At the r²SCAN+D3(BJ)+SOC level, AgIr<sub>8</sub>La<sub>3</sub> (space group R3m) (+1.5% biaxial strain in the (0001) plane) shows an electronic density of states near the Fermi level (within about 0.4 eV) of 0.756 states/eV per atom.
At the DFT (LDA) level, CrVAs2Cl2 (space group P-6m2, no. 187) (lattice fixed to that of CrTaAs2Cl2) shows an electronic density of states near the Fermi level (within about 0.4 eV) of 0.638 states/eV per atom, a spin polarization P close to the Fermi level of 26.62 % and a largest atomic spin magnetic moment of 0.692 Bohr magnetons.